Calculated properties

In2S3 (#44)
functional: DFT (r2SCAN)
Kurtz–Perry effective second-harmonic generation coefficient dKP: 20.4 pm/V
maximum second-order NLO coefficient d for co-polarized fundamental and SH waves: 32.1 pm/V
Miller's rule coefficient Δ: 0.209 pm/V

Li2BeSiO4 (Pc)
functional: DFT (r2SCAN)
Kurtz–Perry effective second-harmonic generation coefficient dKP: 0.23 pm/V
maximum second-order NLO coefficient d for co-polarized fundamental and SH waves: 0.54 pm/V
Miller's rule coefficient Δ: 0.050 pm/V